DFT results

| Formula | Case | Theory | Remark | Result |
|---|---|---|---|---|
| the Σ11 (441)/(-2-25)[1-10] asymmetric tilt grain boundary in CsCl-type RhAl | - | GGA-PBEsol | not checked against measurements | ideal work of separation 3.19 J m-2 |
| the Mo-terminated A15 Mo3Si(001) / 7 Cl atoms per nm² / Mo2Si-terminated A15 Mo3Si(001) junction | listed from the bottom up, close-packed rows parallel | GGA-PBEsol | the same calculation in r2SCAN missed its lab check; an idealized interface; a lower structure may exist | work of separation along the weakest cleavage plane 1.79 J m-2 |
| bcc Mo(110) / 7.1 N atoms per nm² / bcc W(110) junction | bottom-up, ≤ 0.3% lattice strain, aligned close-packed directions | RPBE | the same calculation in r2SCAN missed its lab check; an idealized interface | work of separation along the weakest cleavage plane 3.39 J m-2 |
| Σ77 (645)[11-2] symmetric tilt grain boundary in bcc Mo | - | GGA-PBEsol | not checked against measurements | ideal work of separation 4.78 J m-2 |
| twin boundary parallel to (-101) in β-phase Ga2O3 | - | HSE | not checked against measurements | ideal work of separation 1.50 J m-2 |
| symmetric [1-210] tilt GB on the (10-18) plane in hcp Ru | - | r²SCAN | not checked against measurements; the cut leaves faces that lie above the crystal's plain ones | ideal work of separation 4.91 J m-2 |
| Σ77 (8-23)[11-2] symmetric tilt grain boundary in fcc Al | - | GGA-PBEsol | not checked against measurements | ideal work of separation 1.83 J m-2 |
| MnP-structured PtSi(010) on both sides of 7.5 F atoms per square nanometre | stacking from bottom to top, close-packed rows parallel | RPBE | the same calculation in r2SCAN missed its lab check; an idealized interface; the parted faces rebuild | work of separation along the weakest cleavage plane 0.34 J m-2 |
| O-decorated interface (15 O/nm²) between two L1_2-phase Al3Sc(111) crystals | listed from the bottom up, close-packed rows parallel, the two leads twinned | r²SCAN | this method missed its lab check; an idealized interface; the parted faces rebuild; a lower structure may exist | work of separation along the weakest cleavage plane 1.40 J m-2 |
| Σ3 (111) symmetric tilt boundary with [1-10] tilt axis in face-centered cubic copper | - | RPBE | not checked against measurements | ideal work of separation 2.25 J m-2 |
| pair of B20-CoSi(001) leads joined through 2.6 × 10¹⁴ atoms cm⁻² of oxygen | stacking from bottom to top, close-packed rows parallel | r²SCAN | this method missed its lab check; an idealized interface; the parted faces rebuild | work of separation along the weakest cleavage plane 2.86 J m-2 |
| Σ49 (9-14)[11-2] symmetric tilt grain boundary in bcc W | - | RPBE | not checked against measurements | ideal work of separation 4.40 J m-2 |
| the (103)[010] symmetric tilt grain boundary in θ-CuAl2 | - | r²SCAN | not checked against measurements | ideal work of separation 2.12 J m-2 |
| the (132) twin boundary in C54 TiSi2 | with a the shortest axis and c the longest | RPBE | not checked against measurements | ideal work of separation 2.54 J m-2 |
| Σ13 (320)[001] symmetric tilt grain boundary in rutile TiO2 | - | GGA-PBEsol | not checked against measurements; may depend on the cell's size | ideal work of separation 0.47 J m-2 |
| bcc Mo(110) / 15.5 O atoms per nm² / hcp Ru(0001) junction | written bottom/top, 14:15 surface unit cells matched, mismatch strain up to 1.4%, each crystal twisted by 11° from the previous one (close-packed rows) | GGA-PBEsol | the same calculation in r2SCAN missed its lab check; an idealized interface; a lower structure may exist | work of separation along the weakest cleavage plane 1.69 J m-2 |